{"compound": "iron carbide Fe2C", "space_group": "Pnnm", "method": "r2SCAN, from the Fermi surface", "mean plasma frequency [eV]": 3.86}
{"compound": "yttrium rhodium silicide YRh3Si2", "space_group": "Cccm", "method": "r2SCAN+rVV10, from the Fermi surface", "mean plasma frequency [eV]": 2.99}
{"compound": "Sc2W2AlC2N", "space_group": "P63/mmc", "method": "r2SCAN, from the Fermi surface", "mean plasma frequency [eV]": 1.70}
{"compound": "praseodymium niobium antimonide Pr3NbSb5", "space_group": "P63/mcm", "method": "r2SCAN+rVV10, from the Fermi surface", "mean plasma frequency [eV]": 2.89}